First-principles data

r²SCAN ΔSCF on r²SCAN+rVV10 geometries run on pristine surface of amorphous InGaZnO4, surface Zn atom (bonded to 3 O, and to N of the adsorbate; 1.5 Å below the adsorbate-free surface's top heavy atom) beside intact adsorbed Ti(NMe2)4, 0.86 nm⁻² coverage (remark: its lab check passed, but had no case like this; one small patch, and a learned potential made the glass; at best metastable, as a reacted form is lower) finished: ΔEB(Zn 2p3/2) relative to the substrate line = -0.10 eV, initial-state contribution to the Zn 2p3/2 core-level shift relative to the substrate peak = 0.05 eV, Zn 2p3/2 final-state shift vs. the substrate line = -0.15 eV